Crystal, Case, Functional, Remark, Defect level (0/-1) above the valence band edge of monolayer WS2 [eV]
interstitially incorporated H close to where an amorphous HfO2 film meets a single layer of WS2, "0.4 Å into the monolayer WS2 from interface 2, bonded to 1 O at charge +1, bonded to 1 Hf at charge -1", TASK, one site in one model; a metastable level in HSE06; the same calculation in HSE06 missed its lab check, 1.15